* Hf4Co2IrCu (R-3m): DFT (r2SCAN) elastic constant (C11) 270 GPa, elastic constant (C12) 116 GPa, elastic constant (C13) 107 GPa, elastic constant (C33) 275 GPa, elastic constant (C44) 68.3 GPa, elastic constant (C14) -8.4 GPa
* La-Sc compound LaSc4 (I4/m, no. 87): DFT (r2SCAN) elastic constant (C11) 68.4 GPa, elastic constant (C12) 30.0 GPa, elastic constant (C13) 35.8 GPa, elastic constant (C33) 65.6 GPa, elastic constant (C44) 38.9 GPa, elastic constant (C66) 25.8 GPa
* La4Ni3Cu (Pmm2): DFT (r2SCAN) elastic constant (C44) 17.9 GPa, elastic constant (C55) 10.3 GPa, elastic constant (C66) 10.3 GPa
* Sc-Au-Al compound Sc3Au4Al2 (C2/m, no. 12): DFT (r2SCAN) elastic constant (C44) 42.5 GPa, elastic constant (C55) 48.9 GPa, elastic constant (C66) 51.2 GPa, elastic constant (C15) -27.4 GPa, elastic constant (C25) -22.5 GPa, elastic constant (C35) -26.8 GPa
* Ta6Mo5Fe (Immm): DFT (r2SCAN) elastic constant (C11) 345 GPa, elastic constant (C12) 144 GPa, elastic constant (C13) 193 GPa, elastic constant (C22) 387 GPa, elastic constant (C23) 144 GPa, elastic constant (C33) 347 GPa
* KNdP4O12 (P21): DFT (r2SCAN) elastic constant (C11) 88.3 GPa, elastic constant (C12) 16.6 GPa, elastic constant (C13) 35.9 GPa, elastic constant (C22) 92.7 GPa, elastic constant (C23) 29.1 GPa, elastic constant (C33) 101 GPa
* Ba-Sr-Ir compound BaSrIr2 (Amm2, no. 38): DFT (r2SCAN) elastic constant (C11) 181 GPa, elastic constant (C12) 30.2 GPa, elastic constant (C13) 43.2 GPa, elastic constant (C22) 84.9 GPa, elastic constant (C23) 38.7 GPa, elastic constant (C33) 60.4 GPa
* C6H11NO2 (P-1): r²SCAN+rVV10 elastic constant (C45) -3.5 GPa, elastic constant (C46) 0.3 GPa, elastic constant (C56) -1.7 GPa
* Cu4PtO5 (P2/m): DFT (r2SCAN) elastic constant (C46) -9.9 GPa
* Y-Ir-Au compound Y5Ir2Au (I4/mcm, no. 140): DFT (r2SCAN) elastic constant (C11) 107 GPa, elastic constant (C12) 68.9 GPa, elastic constant (C13) 62.8 GPa, elastic constant (C33) 89.6 GPa, elastic constant (C44) 21.8 GPa, elastic constant (C66) 29.9 GPa
* La-Hf-Sn compound LaHf2Sn (Cmcm, no. 63): DFT (r2SCAN) elastic constant (C11) 115 GPa, elastic constant (C12) 46.0 GPa, elastic constant (C13) 62.5 GPa, elastic constant (C22) 130 GPa, elastic constant (C23) 45.5 GPa, elastic constant (C33) 114 GPa
* As2S3 (C2/m): r²SCAN+rVV10 elastic constant (C46) 1.4 GPa
* C10H18O3 (P-1): r²SCAN+rVV10 elastic constant (C44) 2.8 GPa, elastic constant (C55) 5.8 GPa, elastic constant (C66) 6.6 GPa, elastic constant (C14) -1.9 GPa, elastic constant (C15) -1.4 GPa, elastic constant (C16) -0.6 GPa
* C10H10O5Pb (P-1): r²SCAN+rVV10 elastic constant (C44) 11.3 GPa, elastic constant (C55) 9.1 GPa, elastic constant (C66) 12.0 GPa, elastic constant (C14) -6.0 GPa, elastic constant (C15) -4.0 GPa, elastic constant (C16) 1.9 GPa
* BiReO4 (Cmcm): DFT (r2SCAN) elastic constant (C11) 465 GPa, elastic constant (C12) 83.5 GPa, elastic constant (C13) 114 GPa, elastic constant (C22) 201 GPa, elastic constant (C23) 73.6 GPa, elastic constant (C33) 224 GPa
* La2AuGaAl6 (P4mm): DFT (r2SCAN) elastic constant (C11) 136 GPa, elastic constant (C12) 47.4 GPa, elastic constant (C13) 61.6 GPa, elastic constant (C33) 141 GPa, elastic constant (C44) 58.9 GPa, elastic constant (C66) 53.2 GPa